First-principles data

compound  symmetry  system  method  remark  result
monoclinic HfO2  P21/c  (Lu_Hf + C_O) complex, charge +3, on the O site with 3 Hf at 2.04 to 2.14 Å, atom: O with 3 Hf at 2.13 to 2.25 Å and 1 Lu at 2.21 Å, 2.2 Å from the defect  DFT-r2SCAN  -  ground-state Bader charge of O -1.36 e; Δq_Bader(O) relative to the pristine bulk 0.00 e
low-quartz SiO2(0001), bare, siloxane-terminated  -  surface O atom (bonded to 2 Si, and to Hf of the adsorbate; level with the adsorbate-free surface's top heavy atom; one of 2 alike) beside the adsorbed product of the step HfCl4 → HfCl3* + Cl*, coverage 0.70 × 10¹⁴ cm⁻²  r2SCAN on r2SCAN+rVV10 geometries  the product may have lower forms  ground-state Bader charge of O -1.62 e; net Bader charge of the core-ionized oxygen atom, core-hole charge included -0.92 e; peak-to-peak variation of the initial-state oxygen 1s shift among like atoms 0.24 eV